Computed values

Q: What does PBEsol give for a (11-20)-oriented surface of Pt2NiAg in R-3m, rhombohedral (5.5 Å film)?
A: The DOS within ~0.2 eV of EF is 1.413 states/eV per atom, the spin polarization near EF is -62.71 % and the largest local magnetic moment (spin contribution) is 0.941 μB.